1. Cu2CdSiS2Se2 (space group Fmm2, no. 42): DFT-PBEsol aggregate shear-wave velocity VS 2.341 km/s, Debye temperature from elastic constants 286.8 K
2. ZnCdTe2 (space group P-4m2), -1.5% uniaxial strain along [110]: DFT-HSE06 theoretical band gap 1.7 eV
3. Ba4SO3 (space group P-43m, no. 215): DFT-PBEsol G_VRH 5.09 GPa, E_Hill 14.74 GPa, elastic stiffness constant C11 51.99 GPa, elastic stiffness constant C12 43.85 GPa, elastic stiffness constant C44 5.91 GPa
4. LaGdNi4Ga2 (space group P-6m2, no. 187), under 12 GPa: PBEsol+U density of states within about 0.2 eV of the Fermi energy 0.529 states/eV per atom, spin polarization near EF 3.19 %, maximum atom-resolved spin moment 6.913 μB